DFT results

Formula & Functional & Remark & Migration barrier of the pair of substitutional Nb and a vacancy on Ir sites [eV] \\
\hline
Nb diffusion in bulk Ir & RPBE & the same calculation in r2SCAN missed its lab check & 2.63 \\